First-principles data

Task: estimate the DFT (r2SCAN) result for Ti3Re8Al [P3m1].
Answer: atomic volume 16.0 Å^3/atom

Q: What does hybrid DFT (HSE06) give for Pd10SeS7 [P1] (remark: doubtful: it includes the strain energy of another functional's geometry)?
A: The ΔEf is -0.36 eV atom⁻¹.

Q: What does OFR2 give for Au7Pt2 [P-31m]?
A: The mean density of states in a window of roughly ±0.2 eV centred on EF is 0.415 states/eV per atom.

Task: estimate the MACE-MPA-0 (machine-learned potential) result for FeNiCu2 [I-4m2].
Answer: ΔEf 0.05 eV atom⁻¹

Task: estimate the hybrid DFT (HSE06) result for InAl7As7P [Cm] (at 6 GPa).
Answer: calculated Eg 1.86 eV

Q: What does PBEsol+D3(BJ) give for In2GaAlAs4 [P3m1] (remark: doubtful: it includes the strain energy of another functional's geometry)?
A: The ΔEf is -0.19 eV atom⁻¹.

Q: What does PET-OMat-S (machine-learned potential) give for CoIr4Zn [P4/mmm]?
A: The lowest zone-center optical phonon frequency (negative if imaginary) is 58.61 cm⁻¹.

Task: estimate the HSE06@PBE result for a 2D sheet of Pb2SSe (remark: doubtful).
Answer: E_vac − E_VBM 4.56 eV

Task: estimate the DFT-PBEsol result for FePt6Pd [P4/mmm].
Answer: lattice constant a 3.882 Å, lattice parameter c 7.735 Å, mass per unit volume 18.99 g cm⁻³ and mean nearest-neighbour (NN) spacing 2.709 Å

Task: estimate the vdW-DF-cx result for SPF3 [Pnma].
Answer: hole effective mass (harmonic mean over directions) 1.711 m_0

Task: estimate the PBEsol+DMFT result for PbTiSe3 [Amm2] (on the lattice of PbHfSe3).
Answer: largest paramagnetic-state d-shell local moment at long times 0.006 μ_B and largest unscreened (instantaneous) d-shell local moment 1.494 μ_B

Q: What does MACE-MPA-0 (machine-learned potential) give for La2Mo4O15 [P21/c] (+1% biaxial strain in the (001) plane)?
A: The atomic volume is 15.6 Å^3/atom.

Q: What does DFT-PBEsol give for PbS (lead sulfide) [I4/mmm]?
A: The median energy of optical transitions is 2.741 eV.

Task: estimate the PET-OMat-S (machine-learned potential) result for In3GaAsSb3 [R3m] (+1.6% biaxial strain in the (10-10) plane).
Answer: strain energy Es 3.722 meV per atom and average in-plane stress (tensile positive) 1.143 GPa

Task: estimate the MACE-MPA-0 (machine-learned potential) result for CsLuTe2 [P63/mmc].
Answer: lowest zone-center optical phonon frequency (negative if imaginary) 20.78 cm⁻¹

Q: What does revTPSS give for Mg2GeTe4 [I-42m]?
A: The electron effective mass m* is 0.56 m_0.

Q: What does MACE-MPA-0 (machine-learned potential) give for Ba4PtOI2 [P2/m]?
A: The lowest zone-center optical phonon frequency (negative if imaginary) is -69.12 cm⁻¹.

Q: What does HISS give for VRh8 [I4/mmm] (at 3 GPa)?
A: The calculated Eg is 0.00 eV.

Task: estimate the DFT (r2SCAN) result for a 2D sheet of SnS2 (tin disulfide) (+2.4% biaxial strain in its plane) (remark: doubtful).
Answer: hole effective mass (harmonic mean over directions) 0.528 m_0

Q: What does vdW-DF-C09 give for TiMnTe4 [P-3m1]?
A: The mean density of states in a window of roughly ±0.2 eV centred on EF is 0.626 states/eV per atom, the DOS spin polarization near EF is 17.97 % and the maximum atom-resolved spin moment is 3.159 μ_B.

Q: What does PET-OMat-S (machine-learned potential) give for Co4CuSe8 [F-43m] (-0.5% biaxial strain in the (111) plane)?
A: The strain energy Es is 0.186 meV per atom and the average in-plane stress (tensile positive) is -0.343 GPa.

Q: What does vdW-DF3-opt1 give for NaCu2VSe4 [P-42m] (remark: doubtful)?
A: The electron effective mass m* is 2.72 m_0.

Task: estimate the HSEsol result for CrZn [P4/nmm] (spins up-down-up-down).
Answer: calculated Eg 0.00 eV

Task: estimate the DFT (r2SCAN) result for La2SbSe [Fd-3m] (+1.2% biaxial strain in the (001) plane).
Answer: mass per unit volume 6.120 g cm⁻³, mean nearest-neighbour (NN) spacing 3.136 Å, shortest Se–X distance (X in the first shell) 3.113 Å, longest Se–X distance (X = first-shell neighbor) 3.171 Å and strain perpendicular to the (001) plane -0.312 %

Q: What does DFT-PBEsol give for Y6Ag4AlGa [C2/m] (+2.4% biaxial strain in the (010) plane)?
A: The atomic volume is 23.5 Å^3/atom.

Q: What does DFT (r2SCAN) give for WRu2Pt [Amm2] (-3% biaxial strain in the (001) plane)?
A: The mean density of states in a window of roughly ±0.2 eV centred on EF is 0.672 states/eV per atom, the strain energy Es is 43.51 meV per atom and the average in-plane stress (tensile positive) is -16.78 GPa.

Q: What does MS0 give for Pb2In2S3Po2 [P-3m1]?
A: The mean density of states in a window of roughly ±0.2 eV centred on EF is 0.187 states/eV per atom.

Task: estimate the WC result for NiSi (nickel monosilicide) [Pmmn] (+3.38% shear strain between [001] and [010]).
Answer: mean density of states in a window of roughly ±0.2 eV centred on EF 0.282 states/eV per atom, mean magnitude of the group velocity on the Fermi surface 5.813 10⁵ m/s, strain energy Es 5.052 meV per atom and tangential stress 4.217 GPa

Task: estimate the hybrid DFT (HSE06) result for In2HfBr2I4 [C2/m] (-1.5% biaxial strain in the (100) plane).
Answer: calculated minimum vertical band gap 2.894 eV, hole effective mass (harmonic mean over directions) 0.752 m_0, strain energy Es 1.077 meV per atom and average in-plane stress (tensile positive) -0.297 GPa

Q: What does hybrid DFT (HSE06) give for LiICl2 [P63/mmc] (at 0.5 GPa)?
A: The calculated minimum vertical band gap is 2.007 eV, the hole effective mass (harmonic mean over directions) is 0.901 m_0 and the median energy of optical transitions is 9.057 eV.

Task: estimate the GW (G0W0@HSE06) result for Ba2MoO5 [I4mm].
Answer: calculated Eg 5.44 eV

Task: estimate the r²SCAN+rVV10 result for Hf4Fe3Zn [P4/mmm].
Answer: atomic volume 15.7 Å^3/atom